DFT-PBE run on CoTi(1 1 0) in Pm-3m, #221, film 16.6 angstroms in thickness finished: net spin moment = 0.27 μB/atom
DFT-PBE run on PtPdCo2 in Pmmm finished: net spin moment = 1.14 μB/atom